Calculated properties

We ran PET-OMAD-S (machine-learned potential) on scandium monosulphide in P6_3/mmc, hexagonal and found that its elastic constant C44 is 86.63 GPa, its Poisson's ratio (Hill average) is 0.262, its longitudinal speed of sound in a polycrystal is 6.804 km/s, its transverse speed of sound in a polycrystal is 3.864 km/s and its elastic Debye temperature is 493.9 K.